According to PBEsol, ordered In0.5Al0.5P0.25As0.75 in #160 (shear strain of +1.12% between the [1-100] and [11-20] directions) has a computed band-gap energy of 0.6 eV.

According to PET-OMAD-S (machine-learned potential), aluminum antimonide (AlSb) in #216 (-0.75% equibiaxial strain in (110)) has a strain energy per atom of 1.069 meV per atom and a mean in-plane stress σ∥ (positive = tensile) of -0.786 GPa.